According to PBE, orthorhombic TiCrOCl<sub>7</sub> in #44 has an energy of formation of -1.40 eV per atom.
At the r2SCAN level, Ba2LaIrO6 in R-3 shows an energy of formation of -2.53 eV per atom.
According to r2SCAN+rVV10, tetragonal Pt<sub>2</sub>MoNb<sub>4</sub>Ta in #115 has an energy of formation of -0.42 eV per atom.
At the r2SCAN level, cubic W<sub>2</sub>CsO<sub>6</sub> in #227 shows an energy of formation of -2.35 eV per atom.
At the PBE level, orthorhombic Bi<sub>3</sub>Ca<sub>2</sub>SrCs<sub>3</sub> in #67 shows an energy of formation of -0.73 eV per atom.
At the r2SCAN level, tetragonal TlZn<sub>4</sub>CsSb<sub>4</sub> in #79 shows an energy of formation of -0.16 eV per atom.
At the r2SCAN level, rhombohedral LiNbO<sub>2</sub> (lithium niobite) in #166 shows an energy of formation of -2.58 eV per atom.
At the r2SCAN level, orthorhombic NiNa<sub>2</sub>Se<sub>2</sub> in #36 shows an energy of formation of -0.88 eV per atom.
According to r2SCAN+U, Al2CrI2Cl8 in C2/m has an energy of formation of -1.37 eV per atom.
At the r2SCAN level, CaPdPb in P-62m shows an energy of formation of -0.69 eV per atom.
According to r2SCAN, orthorhombic CoTiB in #51 has an energy of formation of -0.69 eV per atom.
At the r2SCAN+rVV10 level, monoclinic Si<sub>2</sub>H<sub>6</sub>O<sub>2</sub> in #4 shows an energy of formation of -0.80 eV per atom.